Simulation summary

Ra<sub>8</sub>Hg<sub>4</sub>Sn<sub>3</sub>Bi intermetallic (Pm-3m) was studied in r²SCAN with the coupling to phonons, where its electronic specific heat coefficient γ calculated with r2SCAN equals 21.25 mJ/(mol K²).
Within phonons at Γ and the response to a field (r²SCAN), Te<sub>2</sub>S (C2) (temperature: 600, bands: hse06, carriers: holes, doping: 19) is found to have a total (electronic + ionic) dielectric constant passed to AMSET of 16.6 and a ħω_po of 18 meV.
Within Boltzmann equation in r²SCAN, BeGaAsTe (R3m) (temperature: 300) is found to have an average lattice thermal conductivity at 300 K (r2SCAN) of 40.5 W/m·K, a smallest principal value of the lattice thermal conductivity tensor at 300 K from the Boltzmann transport equation with r²SCAN of 34.84 W/m·K, a r2SCAN Boltzmann-transport lattice thermal conductivity anisotropy (highest/lowest direction) at 300 K of 1.24, an average relative linewidth ⟨Γ/ω⟩ at 300 K from the r2SCAN phonon Boltzmann equation of 0.35 % and a relative coherence contribution to the lattice thermal conductivity at 300 K (BTE, r2SCAN) of 0.17 %.
Ca3Al2Ge3O12 (Ia-3d) was studied in r²SCAN, where its magnetic moment equals 0.00 Bohr magnetons per atom.